Simulation summary

According to DFT-r2SCAN, Ti6SnC3 [P63/mmc] has a cell volume per atom of 13.9 A^3/atom.